r2SCAN run on Cr2Rb2O7 (No. 15) finished: average electron effective mass = 18.00 m0
r2SCAN+rVV10 run on Ni(N2H4)3(NO3)2 (P-3c1) finished: shear modulus μ = 10.4 GPa, Young's modulus = 29.0 GPa, lateral contraction ratio ν = 0.39, crystallographic density Dx = 2.24 g/cm³, hydrostatic bulk modulus = 43.4 GPa, universal anisotropy = 2.6
r2SCAN run on Sn3Rh4Sb (No. 6) finished: Rh 4d partial density of states at the Fermi level per eV per Rh atom = 0.44, Sn 5s partial density of states at the Fermi level per eV per Sn atom = 0.052, Sn 5p partial density of states at the Fermi level per eV per Sn atom = 0.37, Sb 5s partial density of states at the Fermi level per eV per Sb atom = 0.044, Sb 5p partial density of states at the Fermi level per eV per Sb atom = 0.40
r2SCAN run on FeAsO (No. 14) finished: 3d orbital population per Fe atom (occupied states) = 6.4, centre of gravity of the occupied Fe 3d states with respect to the Fermi energy = -2.99 eV, 4s orbital population per As atom (occupied states) = 1.6, centre of gravity of the occupied As 4s states with respect to the Fermi energy = -10.97 eV, 4p orbital population per As atom (occupied states) = 3.0, centre of gravity of the occupied As 4p states with respect to the Fermi energy = -4.01 eV
HSE06 run on AlCr5 (No. 65) finished: calculated band gap Eg = 0.1 eV
r2SCAN run on Au3Ag2Pt2 (No. 12) finished: width of the hyperbolic frequency range = 0.00 eV, average interband contribution to Im(ε) in the 800–2500 nm range = 32
r2SCAN+rVV10 run on ordered Ba2.5Sr0.5Bi2 (No. 12) finished: DOS(EF) (with SOC) = 0.09 per eV per atom
r2SCAN run on ZrCuF6 (No. 139) finished: average electron effective mass = 1.70 m0
r2SCAN run on U2CoC2H (No. 71) finished: electric field gradient Vzz at H = 0.18 ×10²¹ V/m², asymmetry parameter of the electric field gradient at H = 0.01, magnitude of e²qQ/h at the H site = 0.013 MHz, highest zero-field quadrupole resonance frequency of the H nuclei = 0.010 MHz
r2SCAN run on SnF4 (No. 141), Sn-119 Moessbauer spectrometry finished: Sn Mössbauer isomer shift with respect to CaSnO3 or SnO2 = -0.32 mm/s, Sn Mössbauer ΔEQ = -1.24 mm/s, electric field gradient Vzz at Sn = 14.9 ×10²¹ V/m², asymmetry parameter of the electric field gradient at Sn = 0.00
r2SCAN run on Zn2CaF6 (No. 162) finished: effective hole mass parallel to the ab plane = 4.0 m0, hole eff. mass (c direction) = 19 m0
r2SCAN+rVV10 run on SnAgNaI4 (No. 74) finished: average Bader volume per Na atom = 9.9 Å³, average Bader volume per Ag atom = 25.7 Å³, average Bader volume per Sn atom = 25.4 Å³, average Bader volume per I atom = 49.9 Å³
r2SCAN run on MgZrInGa (Pmmm) finished: 4s orbital population per Ga atom (occupied states) = 1.2, centre of gravity of the occupied Ga 4s states with respect to the Fermi energy = -6.72 eV, 4p orbital population per Ga atom (occupied states) = 2.5, centre of gravity of the occupied Ga 4p states with respect to the Fermi energy = -3.09 eV
HSE06 run on C12H24CuN10O8 (No. 2) finished: size of the largest magnetic moment inside any copper atomic sphere = 0.77 Bohr magnetons
r2SCAN run on GaY3O (No. 221) finished: shear modulus μ = 52.9 GPa, Young's modulus = 133 GPa, lateral contraction ratio ν = 0.26, crystallographic density Dx = 5.68 g/cm³, hydrostatic bulk modulus = 91.0 GPa, universal anisotropy = 0.04
r2SCAN run on Pt6Co5W (No. 65) finished: net spin moment = 0.3 μB per atom
r2SCAN+U run on cubic spinel Rh2CuO4 finished: calculated VBM-to-CBM gap of the insulating spin channel = 1.70 eV
r2SCAN+U run on Na2CoPt2O6 (C2/m) finished: effective mass of holes in a direction inclined at 16° to [10−1] = 4.0 m0, mh* (∥ b) = 7.2 m0, effective mass of holes in a direction inclined at 13° to [101] = 17 m0
r2SCAN run on AlRu2Ge (No. 123) finished: L* (CIELAB colour) = 67, a* (CIELAB colour) = -1, yellowness (b*) = -11, C* value in CIELAB color space = 11
r2SCAN shifted to the HSE06 gap run on KSr2AtO6 (R-3) finished: E_onset (direct absorption, α = 1/μm) = 3.63 eV, calculated absorption onset energy minus bandgap = 0.54 eV, E_onset (direct absorption, α = 10/μm) = 4.23 eV, direct-transition absorption coefficient α(589 nm) = 0.00 per μm, ideal solar cell efficiency for a 0.5 μm thick absorber with direct absorption only = 0.7 %
HSE06 run on C3H4Cl2N4O4 (Cc) finished: calculated smallest valence-to-conduction band separation at the same k-point = 3.23 eV, calculated band gap in the presence of spin-orbit coupling = 3.18 eV
r2SCAN+rVV10 run on Al2InSb3 (No. 9) finished: 5p orbital population per Sb atom (occupied states) = 3.6, antimony 5p band centre (filled states only, valence band top at zero) = -2.56 eV
r2SCAN+rVV10 run on GaY4Te2S (No. 10) (remark: metallic, and in good metals electrons carry most of the heat) finished: K/μ = 1.66, speed of longitudinal sound waves = 4.69 km/s, shear wave velocity = 2.71 km/s, vm = 3.01 km/s, θD = 302 K, minimum lattice thermal conductivity = 0.64 W/(m·K)
r2SCAN+U run on NiCd2TeO6 (No. 14) finished: density-of-states mass of conduction electrons = 0.25 m0, conduction-band effective DOS at 300 K = 3.1e+18 per cm³, energy distance to the next-lowest conduction band with the same spin orientation = 1.38 eV, hole effective mass = 3.0 m0, valence-band density-of-states effective mass = 3.9 m0, Nv at 300 K = 1.9e+20 per cm³
r2SCAN+rVV10 run on SrAs2O4 (C2) finished: first-neighbor distance r(As–O) = 1.72 angstrom, first-neighbor distance r(Sr–O) = 2.44 angstrom
r2SCAN+rVV10 shifted to the HSE06 gap run on BiAcRb2Se4 (No. 10) finished: refractive index n (λ → ∞) = 2.52, optical dielectric constant = 6.37, real part of the complex refractive index at 589 nm = 2.80, long-wavelength Δn = 0.218, optical anisotropy Δn (589 nm) = 0.363, E_onset (direct absorption, α = 1/μm) = 2.66 eV
r2SCAN+rVV10 run on IrBa (No. 194) finished: reflectivity for light of wavelength 450 nm = 37 %, reflectivity for light of wavelength 550 nm = 36 %, reflectivity for light of wavelength 633 nm = 37 %, reflectivity for light of wavelength 650 nm = 39 %
r2SCAN run on Al5CuPtBa (No. 44) finished: average interband contribution to Im(ε) in the 800–2500 nm range = 29
r2SCAN run on CaTeO3 (No. 4) finished: energy separation between the two highest valence bands = 0.19 eV
r2SCAN run on GaIrNiMn (No. 119) finished: imaginary part of the interband dielectric function at 3 eV = 15, imaginary part of the interband dielectric function at 5 eV = 8.6
r2SCAN run on AlMn2 (No. 139) finished: 3d orbital population per Mn atom (occupied states) = 5.8, centre of gravity of the occupied Mn 3d states with respect to the Fermi energy = -2.62 eV, 3p orbital population per Al atom (occupied states) = 2.6, centre of gravity of the occupied Al 3p states with respect to the Fermi energy = -3.70 eV
r2SCAN run on Nd2AlGe6 (C2/m) finished: worst-axis ρ0λ = 67.3 ×10⁻¹⁶ Ω m²